First-principles data

| Formula | Symmetry | Method | Calculated bandgap [eV] |
|---|---|---|---|
| CdCa2SrO4 | #166 | HSE | 4.0 |
| W2AlCsO8 | #164 | HSE | 6.3 |